{"compound": "YVO4", "space_group": "I41/amd", "system": "(100) surface, 10.7 Å film", "method": "GGA-PBEsol", "computed smallest valence-to-conduction band gap at the same k-point [eV]": 2.988, "observed": "bulk YVO4 (I41/amd): band gap 3.7 eV (phosphor host, Eu activated)"}
{"compound": "TiAu2(001)", "space_group": "I4/mmm", "system": "8.5 Å thick layer", "method": "GGA-PBEsol", "density of states N(E) averaged over approximately E_F ± 0.2 eV [states/eV per atom]": 1.157, "spin polarization P close to the Fermi level [%]": 12.37, "largest single-site spin moment (m_max) [μ_B]": 0.134}
{"compound": "PbSnBi2(11-20)", "space_group": "P3m1", "system": "5.1 Å thick layer", "method": "GGA-PBE", "surface energy per unit area [J m-2]": 0.3}
{"compound": "B5N2P3(010)", "space_group": "Imm2", "system": "22.2 Å thick layer", "method": "GGA-PBE", "surface energy per unit area [J m-2]": 1.6}
{"compound": "ZrHf3N4", "space_group": "C2/m", "method": "GGA-PBEsol", "density of states N(E) averaged over approximately E_F ± 0.4 eV [states/eV per atom]": 0.303}
{"compound": "Mn4Fe8Co3Ni", "space_group": "I4mm", "method": "MEAM (force field)", "remark": "doubtful: it relaxed to a cell whose proportions differ from the given one's by over 8%", "cell volume per atom [Å^3/atom]": 12}
{"compound": "AgAl3", "space_group": "P4/mmm", "system": "neutral Al interstitial, under -1% of biaxial strain in the (001) plane, 32-atom cell", "method": "GGA-PBE", "maximum change in position of a host atom [Å]": 2.151}
{"compound": "w-BN", "space_group": "P63mc", "system": "(11-20) surface, 8.9 Å film", "method": "non-SCC DFTB+LJ (tight binding)", "computed E_g [eV]": 4.5, "observed": "bulk BN (hexagonal (h-BN), P63/mmc): band gap 5.8 eV (reflection)"}
{"compound": "beta-SnF2(001)", "space_group": "P212121", "system": "8.2 Å thick layer", "method": "GGA-PBEsol", "remark": "doubtful: the cells may differ in a second way, such as a distortion that only some of them made, so their differences needn't come from the stated change", "avg. NN distance r_NN [Å]": 2.086, "separation of the film's two opposite outermost atomic planes [Å]": 6.896, "minimum nearest-neighbour distance [Å]": 2.083}
{"compound": "ZrSnS2Se2", "space_group": "P3m1", "system": "Sb substituting for Sn, 1 in 4", "method": "PBE+D3(BJ)", "substitutional energy [eV]": 1.0}
{"compound": "LiAgTa2O6", "space_group": "R3", "system": "Mo dopant on a Ta site (site 1 of 2), 1 in every 8 substituted", "method": "GGA-PBEsol", "remark": "doubtful", "total spin magnetic moment of the cell [μ_B]": 0.333, "largest single-site spin moment (m_max) [μ_B]": 0.137}
{"compound": "ScAlN2", "space_group": "Cm", "method": "GGA-PBE", "avg. distance from Al to its 4 NNs [Å]": 1.916, "avg. distance from Sc to its 4 NNs [Å]": 2.117}
{"compound": "TiNiSi2", "space_group": "P4/mmm", "system": "neutral Si vacancy defect (site 2 of 2), supercell of 32 atoms", "method": "GGA-PBEsol", "mean outward NN displacement Δr around the defect [Å]": -0.122, "maximum change in position of a host atom [Å]": 1.693}
{"compound": "MgZn4SSe4", "space_group": "R3m", "system": "Bi dopant on a Zn site (site 2 of 4), 1 in every 12 substituted", "method": "GGA-PBEsol", "lattice parameter along the a axis [Å]": 4.033, "c [Å]": 49.32, "⟨d⟩ from the doped site to its 4 NNs [Å]": 2.826, "change in average atomic volume [%]": 3.425}
{"compound": "WP2(010)", "space_group": "Cmc21", "system": "11.2 Å thick layer", "method": "RPBE", "density of states N(E) averaged over approximately E_F ± 0.2 eV [states/eV per atom]": 0.367}
{"compound": "Zn2SiO4", "space_group": "I-42d", "system": "neutral Zn-on-Si antisite, 28-atom cell", "method": "GGA-PBE", "mean outward NN displacement Δr around the defect [Å]": 0.253, "maximum change in position of a host atom [Å]": 0.254}
{"compound": "Zn2SSe", "space_group": "P63mc", "system": "(10-10) surface, 6.8 Å film", "method": "PBE+D3", "computed E_g [eV]": 1.6}
{"compound": "InGa2SbAs2(11-20)", "space_group": "P3m1", "system": "6.4 Å thick layer", "method": "GGA-PBE", "conduction band minimum below the vacuum level [eV]": 4.5}
{"compound": "ScAg2(110)", "space_group": "I4/mmm", "system": "5.0 Å thick layer", "method": "GGA-PBE", "computed E_g [eV]": 0.0}
{"compound": "Zr2Sn2S7Se", "space_group": "Cm", "system": "neutral Sn on the S site (site 2 of 5), supercell of 24 atoms", "method": "r2SCAN+D3(BJ)-ATM", "computed ε(lowest unoccupied) − ε(highest occupied) [eV]": 0.000}
{"compound": "Mg3Si2GeN6", "space_group": "P31m", "method": "PET-OMAD-S (machine-learned potential)", "E_form [eV atom⁻¹]": -0.8}
{"compound": "WTiO4", "space_group": "I-4m2", "system": "(100) surface, 7.8 Å film", "method": "GGA-PBE", "remark": "doubtful", "density of states N(E) averaged over approximately E_F ± 0.2 eV [states/eV per atom]": 0.125}
{"compound": "SnSiO4(010)", "space_group": "Cmmm", "system": "12.9 Å thick layer", "method": "HSE06@PBE", "ionisation energy [eV]": 8.6}
{"compound": "HfTiCl8", "space_group": "P2", "system": "neutral Cl vacancy defect (site 4 of 4), relative to the pure elements, supercell of 30 atoms", "method": "PBE+D3(BJ)", "ΔE_f [eV]": 2.9}
{"compound": "Cs2PtCl5F", "space_group": "I4mm", "method": "GGA-PBEsol", "shear modulus (VRH average) [GPa]": 6.52, "VRH Young's modulus [GPa]": 16.45, "highest zone-center phonon frequency of the computed cell [cm⁻¹]": 513.2, "E_mix (ref. Cs2PtF6 and Cs2PtCl6, both Fm-3m) [meV/atom]": 12.74, "Voigt-Reuss-Hill Poisson ratio ν_VRH": 0.261, "longitudinal sound velocity v_l (polycrystalline) [km s⁻¹]": 2.179}
{"compound": "Sc3Al2N5", "space_group": "R-3m", "system": "Ga dopant on an Al site, 1 in every 8 substituted", "method": "GGA-PBE", "remark": "doubtful: it includes the strain energy of another functional's geometry", "substitutional energy [eV]": 2.4}
{"compound": "karrooite (MgTi2O5)", "system": "(001) surface, 5.1 Å thick layer", "method": "SevenNet-0 (machine-learned potential)", "surface energy per unit area [J m-2]": 1.1}
{"compound": "TaNbN2(010)", "space_group": "Imm2", "system": "8.6 Å thick layer", "method": "DFT-LDA", "work function Φ [eV]": 5.0}
{"compound": "zincblende SiGe(110)", "space_group": "F-43m", "system": "9.9 Å thick hydrogen-passivated film", "method": "WC", "conduction band minimum below the vacuum level [eV]": 3.4}
{"compound": "Li3Sb", "space_group": "Fm-3m", "system": "neutral Li vacancy defect (next to 8 Li), supercell of 32 atoms", "method": "GGA-PBEsol", "remark": "doubtful: the moment doesn't fit the electron count, so bands are partly filled on this k-mesh", "total spin magnetic moment of the cell [μ_B]": 0.625, "largest single-site spin moment (m_max) [μ_B]": 0.034}
{"compound": "half-Heusler LiZnAs", "space_group": "F-43m", "method": "DFT-LDA", "cell volume per atom [Å^3/atom]": 16}
{"compound": "ScGa3Al2N6", "space_group": "Cm", "system": "C dopant on a N site (next to 2 Ga and 2 Sc), doped with 16.7% carbon", "method": "DFT-LDA", "computed largest gap near E_F [eV]": 1.649, "computed ε(lowest unoccupied) − ε(highest occupied) [eV]": 0.000}